At the DFT (r2SCAN) level, Na3TiF7 (R3m) shows an incompressibility of 44 GPa.